First-principles data

Compound; System; Method; Remark; Result
reaction cyclo[CH2CH2CHCHCH]* → CpH* + H* on Ru/Si-terminated CsCl-type RuSi(110); -; optB88-vdW//rev-vdW-DF2; not checked against measurements; ΔE of reaction with adsorbates at infinite separation 0.08 eV
fcc Rh(100) with an ordered adlayer of one O atom per primitive surface cell; primitive surface cell; PBEsol + Boltzmann transport; "the same calculation in r2SCAN missed its lab check; the layer's order was imposed; the layer has no moiré or disorder to scatter from"; "surface diffuseness 1 − p (0 = fully specular) 0.339; thickness-normalised excess resistivity Δρ·d for one surface of a thick film 2.27 μΩ cm nm"
In-Ga-Zn oxide (amorphous, 1:2:1 metal atomic ratio); "Ga atom (bonded to 4 O; 3.11 Å from the defect) at interstitial H (charge -1; as H on metal; nearest metals Zn at 1.7 Å, In at 2.0 Å, In at 2.6 Å, Zn at 3.0 Å and Ga at 3.1 Å)"; HSE06 on r2SCAN geometries; "such values missed their lab check; a learned potential made the glass; usually not the lowest form at this charge"; C_Q (e²qQ/h) of ⁷¹Ga 12.2 MHz
CaF2-type nickel disilicide; Si vacancy; r2SCAN; not checked against measurements; "V_rel -8.7 Å^3; formation energy sensitivity to equibiaxial tensile strain in the (001) plane, ∂E_form/∂ε 54 meV/%; strain coefficient of the formation energy for uniaxial stress along [100], tension positive 16 meV/%"
reaction of adsorbed EtCp with adsorbed O to form cyclo[C(CHCH3)CHCHCHCH]* and OH* on the Ir(111) surface; -; rev-vdW-DF2; the barrier may be too low, as DFT didn't follow the whole path; "length of the breaking C-H bond in the transition state 1.43 Å; length of the forming H-O bond in the transition state 1.15 Å; ν‡ (magnitude of the imaginary frequency, fixed slab) 870 cm-1; Bader charge on the adsorbate in the transition state (net) -0.67 e; zero-point energy correction to the forward activation energy -0.14 eV"
extra Cs atom in fluorosilicate glass (SiOF) with 7% F; charge +1, mean over cells; r2SCAN; the glass is a bond-switching model; "Bader net charge qB of Cs at the top of the migration barrier 0.92 e; net spin moment at the migration saddle point 0 μB; nearest-neighbor distance of Cs at the transition state of migration 2.74 Å; distortion energy of the amorphous matrix at the saddle point for migration 1.13 eV"
SiH2(NEt2)2 adsorbed on amorphous InGaZnO4 with 6.9 OH per nm²; coverage 0.43 per nm², intact; r2SCAN+rVV10; "not checked against measurements; one small patch, and a learned potential made the glass; the surface is metastable, as it has a lower form; at best metastable, as a reacted form is lower in r2SCAN+rVV10; a bond of the surface opens"; adsorption energy, negative when adsorption is favourable -1.72 eV
non-crystalline SiBCN with 8 atom % H (represented by Si28B24N54C8H10); reaction Si-C + NH3 → Si-NH2 + H-C of one molecule with one Si-C bond, at one 1.81 Å bond picked as typical, with the attacked Si bonded to 2 N and 2 C, and the leaving C to 2 B and 2 Si at angles of 81°, 104° and 132° to the bond, with the molecule beside it, before it reacts; r2SCAN+rVV10; the glass is a bond-switching model; "Si–C distance for the scissile bond (attacked to departing atom) 1.81 Å; d(Si–N) between the attacked atom and the N from the molecule 4.39 Å; r(N_mol···H_transferred) 1.02 Å; internuclear distance r from the migrating H to the leaving-group C 3.37 Å"
monoclinic zirconium oxide; migration of the Cu interstitial, path: the lowest for long-range travel within one plane, charge +1; r2SCAN; not checked against measurements; "lowest principal value of the elastic dipole difference, saddle point minus orientation-averaged ground state (positive = expansive) -2.2 eV; intermediate principal component of the activation elastic dipole, saddle point minus orientation-averaged ground state (positive if it expands the crystal) 12.7 eV; largest principal value of the saddle-point elastic dipole tensor relative to the orientationally averaged ground-state dipole tensor (positive for lattice expansion) 16.2 eV"
amorphous SiO2 surface bearing 4.1 OH groups per nm²; "reaction O-H* + Ru(acac)3 → O-Ru(acac)2* + Hacac (Ru(acac)3 = tris(acetylacetonato)ruthenium) at a full inhibitor layer of bis(dimethylamino)dimethylsilane (bound by SiMe2(NMe2)2 + H* → SiC4H12N* + C2H7N; 2.1 per nm²), 1.45 nm² cell"; HSE06-D3(BJ)//r2SCAN+rVV10; "not checked against measurements; one patch of a glass that a learned potential made; the slab has a lower form"; "ΔETS (vs. separated reactants) 2.41 eV; reaction energy with the products still adsorbed, referenced to the separated reactants 1.86 eV; E(separated products) − E(separated reactants) 1.54 eV"
clean TiN(100) surface; inhibitor layer of hexamethyldisilazane (bound by SiMe3(NHSiMe3) → Si2C6H18N* + ½ H2), 1.78 nm² cell, 0.6 molecules per nm²; r2SCAN+rVV10; its electronic state is in doubt; "average N-Ti bond length to the surface 2.09 Å; Bader charge of the largest adsorbed moiety of a molecule, averaged over the molecules -0.74 e; change in the cell's dipole moment from the uninhibited surface (positive if its positive end points outward) -0.15 e Å"
aqueous [Fe(C2O4)(H2O)4]; "octahedral, quintet, ligand bound by 2 carboxyl O; ligand, in any protonation state: oxalate"; B3LYP-D4/C-PCM with no outer waters; -; maximum harmonic vibrational wavenumber 3833 cm-1
elementary step cyclo[CH(O)CH2CH2CHCHCH]* → cyclo[CH(O)CH2CHCHCHCH]* + H* on the Mo(110) surface; -; rev-vdW-DF2; -; "length of the breaking C-H bond in the transition state 1.52 Å; ν‡ (magnitude of the imaginary frequency, fixed slab) 933 cm-1; Bader charge on the adsorbate in the transition state (net) -1.63 e; zero-point energy correction to the forward activation energy -0.14 eV"
SiH(NMe2)3 adsorbed on bare Ni(111); coverage 1.20 per nm², intact; rev-vdW-DF2; "the same calculation in r2SCAN+rVV10 missed its lab check; at best metastable, as a reacted form is lower in r2SCAN+rVV10"; adsorption energy, negative when adsorption is favourable -1.25 eV
V_O–F complex near the a-SiO2/a-InGaZnO4 interface, model 2; 1.7 Å into the amorphous SiO2 from interface 1; r2SCAN; "one site in one model; a nearby site is lower; a lower state of another sort isn't counted; not checked against measurements"; energy to release F to an interstitial site 5.4 Å into amorphous SiO2, Fermi level at the CBM of amorphous InGaZnO4 4.25 eV
the aqueous cleavage of the Si-Si bond of Si(SiH3)(OH)2-SiH3 (a cluster model of silicon) by HO2⁻ (keeping its O-O bond); 3 further explicit waters, etchant at 1 mol/L, associative path; PBE0-D3(BJ)/SMD//B3LYP-D4; this method missed its lab check; "Gibbs energy of activation at 25 °C taken as the largest increase from the reactants or any preceding minimum 39.6 kJ mol⁻¹; log10 of the per-bond transition state theory rate in s⁻¹ at 25 °C in 1 M etchant 5.8"